Simulation summary

r2SCAN0 run on La5AgS8 (space group I-4) finished: calculated minimum direct energy gap = 3.758 eV